DFT-PBE predicts that C3NTi4(11-20) surface (R-3m, #166) (film thickness 4.6 Å) has a mean nearest-neighbour distance of 2.104 angstrom, a z_max − z_min of the slab's atomic positions of 3.114 angstrom and a shortest nearest-neighbor distance of 2.053 angstrom.